First-principles data

Q: What does DFT-PBEsol give for the point defect H_i^{0} in wurtzite cadmium(II) telluride (P63mc, hexagonal) (36-atom cell, Te-rich) (remark: doubtful)?
A: The formation energy E_f is 1.64 eV.

Q: What does DFT-PBEsol give for rutile-type ruthenia(001) (6.2 Å film)?
A: The avg. NN distance r_NN is 1.855 Å, the separation of the film's two opposite outermost atomic planes is 4.524 Å and the shortest interatomic distance is 1.820 Å.